Simulation summary

hexagonal WSSe (space group P-6m2), ordering with P-6m2 symmetry, 35% of pairs unlike | DFT-PBEsol (remark: doubtful: it includes the strain energy of another functional's geometry) | energy difference ΔE with respect to the P-6m2 arrangement having 30% dissimilar-atom pairs -1.353 meV atom⁻¹
trigonal MoSSe (space group P-3m1), ordering with P-3m1 symmetry, 10% of pairs unlike | PET-OMAD-S+D3(BJ) (machine-learned potential) | energy difference ΔE with respect to the P-6m2 arrangement having 30% dissimilar-atom pairs 0.784 meV atom⁻¹
NbSSe (space group P-3m1), P-3m1 order with 10% unlike pairs | DFT-PBE (remark: doubtful: it includes the strain energy of another functional's geometry) | energy difference ΔE with respect to the P-6m2 arrangement having 30% dissimilar-atom pairs -9.449 meV atom⁻¹
hexagonal ordered GaTe0.5Se0.5 (space group P-6m2), ordering with P-6m2 symmetry, 5% of pairs unlike | PBE+D3(BJ) | energy difference ΔE with respect to the P-6m2 arrangement having 30% dissimilar-atom pairs -0.360 meV atom⁻¹
hexagonal NbSeTe (space group P-6m2), ordering with P-6m2 symmetry, 5% of pairs unlike | DFT (LDA) (remark: doubtful: it includes the strain energy of another functional's geometry) | energy difference ΔE with respect to the P-6m2 arrangement having 30% dissimilar-atom pairs -0.291 meV atom⁻¹